ζ-Fe2N-type W2C was studied in DFT-LDA, where its calculated energy band gap equals 0.00 eV. Experiment gives it a band gap of 0 eV (orthorhombic, metallic, no gap).